## ordered Ga<sub>0.5</sub>Al<sub>0.5</sub>P (P3m1, No. 156), +0.75% strain applied along the [11-20] axis
optB88-vdW results
hole effective mass (harmonic mean over directions): 0.302 m₀